Simulation summary

ωB97X-D3(BJ) run on gaseous SiMe(OH)3⁺, doublet, cation of: trihydroxy(methyl)silane finished: Hirshfeld partial charge on silicon = 0.70 e, net Hirshfeld charge on the Me ligand = 0.33 e, Hirshfeld (stockholder) charge on each hydroxo group = -0.01 e, net Hirshfeld spin population at the Si site = 0.15, sum of Hirshfeld atomic spin populations over the methyl ligand = 0.67, Hirshfeld spin per OH ligand = 0.06
r²SCAN+rVV10 run on amorphous HfO2 surface bearing 6.7 OH groups per nm², (1-ethyl-1,4-cyclohexadiene)(ethylbenzene)ruthenium adsorbed, surface cell area 1.19 nm² (remark: not checked against measurements; crowded by its periodic images; one patch of a glass that a learned potential made) finished: molecular ΔE_ads (negative for binding) = -1.39 eV
r²SCAN+rVV10 run on Gd dopant on the Zr site at the 180° (010) domain wall in orthorhombic Pca2_1 ZrO2, same tetragonal distortion in both domains, no polar-layer offset, q = -1, defect at nonpolar parent coordinates (0, 0, 0), 54 Å² of DW per defect finished: smallest Gd bond length, most stable domain-wall configuration = 2.23 angstrom, Bader charge on Gd at the lowest-energy domain-wall site = 2.21 e, distance from Gd to its nearest bonded neighbour in the preferred domain = 2.19 angstrom, AIM charge of Gd (Bader partitioning) in the domain of lowest energy = 2.21 e
r²SCAN+rVV10 run on 180° DW on (31-40) in wurtzite-type GaN, an IDB* broken by a kink at every 3.5 cells, which steps forward by shifting these kinks along (remark: this method missed its lab check) finished: excess length normal to the domain wall = 5 pm
RPBE + Boltzmann transport with electron-phonon scattering run on rock-salt LaSe (Fm-3m) (remark: the same calculation in r2SCAN missed its lab check on Hall coefficients for a constant mean free path; without dispersion, so weakly bound layers or chains may lie too far apart) finished: 295 K ordinary Hall coeff. (low field, − for electrons, + for holes) = -3.42 ×10⁻¹⁰ m³/C, μ_Hall (T = 295 K, e-ph scattering only) = 13 cm2/V·s
r²SCAN+SOC run on La2Pd2Pb (P4/mbm, tetragonal), cell and coordinates from the r²SCAN meta-GGA finished: Fermi velocity averaged over the Fermi surface = 4.75 ×10⁵ m/s
binary-encounter-Bethe (BEB) theory on Hartree-Fock orbitals with an ωB97M-V threshold run on gaseous BBr3(py), name: tribromo(pyridine)boron (remark: not checked against measurements) finished: total cross section for ionization by electron impact at 10 eV = 0.175 Å², total cross section for ionization by electron impact at 12 eV = 1.73 Å², total cross section for ionization by electron impact at 15 eV = 5.24 Å², total cross section for ionization by electron impact at 20 eV = 10.8 Å², total cross section for ionization by electron impact at 30 eV = 18.3 Å², total cross section for ionization by electron impact at 50 eV = 24.2 Å²
HSE06 on r²SCAN geometries run on a-InGaO (In:Ga = 1:1), In atom (bonded to 6 O; 3.47 Å from the defect) at interstitial H (charge -1; as H on metal; nearest metals In at 1.8 Å, Ga at 2.3 Å, Ga at 2.9 Å, In at 3.0 Å and Ga at 3.2 Å) (remark: such values missed their lab check, which had only other elements; a learned potential made the glass; usually not the lowest form at this charge) finished: indium-115 quadrupolar coupling C_Q = -208 MHz
r²SCAN+rVV10 run on a free-standing (001) film of 6 cation layers cut from monoclinic (P21/c) ZrO2, with 2 × (O replaced by 2 F) on each face per 27 Å² cell (remark: not checked against measurements) finished: separation of cation layers 1 and 2 (layer 1 outermost, mean of the two faces) = 2.620 angstrom, separation of cation layers 2 and 3 (layer 1 outermost, mean of the two faces) = 2.592 angstrom, separation of cation layers 3 and 4 (layer 1 outermost, mean of the two faces) = 2.600 angstrom
HSE06 on r²SCAN geometries run on a-GaZnO (Ga:Zn = 1:1), O atom (bonded to 2 Ga and 1 Zn; to 2 Ga without the defect; 3.22 Å from the defect) at an O vacancy holding two H (charge 0; as two H on metals; the missing O was bonded to 2 Ga and 2 Zn; nearest metals Ga at 1.9 Å, Zn at 2.3 Å, Zn at 2.7 Å, Zn at 3.0 Å and Ga at 3.0 Å) (remark: such values missed their lab check; a learned potential made the glass) finished: C_Q(¹⁷O) = 5.48 MHz
GGA-PBEsol run on 6-atom Al nucleus on a substrate-free MoS2 monolayer with one S vacancy for every 16 top S sites, most stable structure located, not reacted with the substrate (remark: the same calculation in r2SCAN+rVV10 missed its lab check; each separated part has a vacancy of its own) finished: binding energy per atom relative to isolated adatoms (positive = bound) = 0.00 eV, adatom detachment energy (one atom, final state an isolated adatom) = -0.17 eV, E_4 + E_2 − EN (adsorbed clusters, N the total number of atoms) = -1.24 eV, E_3 + E_3 − EN (adsorbed clusters, N the total number of atoms) = -1.00 eV
HSE06 on r²SCAN geometries run on a-GaZnO (Ga:Zn = 1:5), Ga atom (bonded to 4 O; 3.76 Å from the defect) at an O vacancy (charge 0; the missing O was bonded to 1 Ga and 2 Zn; nearest metals Ga at 1.6 Å, Zn at 1.7 Å, Zn at 2.4 Å, Zn at 2.8 Å and Zn at 2.8 Å) (remark: such values missed their lab check; a learned potential made the glass) finished: NQCC C_Q for Ga-71 = -13.8 MHz